When Ia-3 Lu2O3(100) on C2/c BiVO4(010) is calculated with r²SCAN+rVV10 with HSE06 band edges, the valence offset (film less substrate) is -0.0543 eV and the conduction offset (film less substrate) is 2.52 eV.

When the tetragonal magnesium bismuthate (110)/orthorhombic barium titanate (010) interface is calculated with r²SCAN+rVV10 with HSE06 band edges, the valence offset (film less substrate) is -0.335 eV and the conduction offset (film less substrate) is -2.78 eV.

We ran r²SCAN+rVV10 on orthorhombic molybdenum digermanide (101)/monoclinic tantalum pentoxide (110) and found that its shortest distance across is 2.01 Å and its interface dipole is 0.400 eV.

When P21/m Ta2Se3(10-1) on P63/mmc Nb4AlC3(0001) is calculated with r²SCAN+rVV10, the work of separation is 2.03 J/m², the shortest distance across is 2.58 Å and the contact potential is 0.00783 eV.

We ran r²SCAN+rVV10 on cubic LaPb3(100)/tetragonal barium tungstate (001) and found that its shortest distance across is 2.56 Å and its interface dipole is 0.743 eV.

When P21/c La2SiO5(100) on I-42d CuGaSe2(101) is calculated with r²SCAN+rVV10, the work of separation is 0.655 J/m², the shortest distance across is 1.96 Å and the interface dipole is -1.63 eV.

We ran r²SCAN+rVV10 on monoclinic tantalum triselenide (001)/hafnium oxide (110) (Pca2_1) and found that its shortest distance across is 2.82 Å and its interface dipole is 0.147 eV.

When cubic potassium hexachloroplatinate (111)/hexagonal molybdenum ditelluride (0001) is calculated with r²SCAN+rVV10, the work of separation is 0.269 J/m², the shortest distance across is 3.76 Å and the interface dipole is 0.176 eV.

We ran r²SCAN+rVV10 with HSE06 band edges on the tetragonal Sr2ZnN2(110)/cubic germanium(111) interface, fit 3 and found that its valence offset (film less substrate) is -1.34 eV and its conduction offset (film less substrate) is -0.390 eV.

When bilayer CuC2NH2Br is calculated with r²SCAN+rVV10, the work of separation is 0.275 J/m², the shear stiffness is 13.5 GPa/nm and the gap between the layers' outermost nuclei is 1.98 Å.

When tetragonal cobalt distannide (101)/hexagonal vanadium aluminum carbide (0001) is calculated with r²SCAN+rVV10, the work of separation is 3.50 J/m², the shortest distance across is 2.52 Å and the contact potential is -0.518 eV.

We ran r²SCAN+rVV10 on hexagonal hafnium diboride (0001)/cubic ErAuSn(110) (remark: this method failed a lab check: work of separation) and found that its work of separation is 3.32 J/m².

We ran r²SCAN+rVV10 on cubic silver(111)/cubic gold(111) and found that its work of separation is 2.48 J/m², its shortest distance across is 2.89 Å and its contact potential is -0.795 eV.

When the cubic silver chloride (100)/orthorhombic bismuth metasilicate (100) interface is calculated with r²SCAN+rVV10 with HSE06 band edges, the valence offset (film less substrate) is 1.32 eV and the conduction offset (film less substrate) is -0.0599 eV.

We ran r²SCAN+rVV10 with HSE06 band edges on a cubic palladium(111) contact to rhombohedral potassium nitrate (11-20) (remark: this method failed a lab check: a barrier's change between two metals on one substrate) and found that its electron barrier is 1.46 eV and its hole barrier is 3.59 eV.

We ran r²SCAN+rVV10 with HSE06 band edges on an orthorhombic cobalt digermanide (110) contact to hexagonal lithium nitride (11-20), fit 2 (remark: this method failed a lab check: a barrier's change between two metals on one substrate) and found that its electron barrier is 0.647 eV and its hole barrier is 1.36 eV.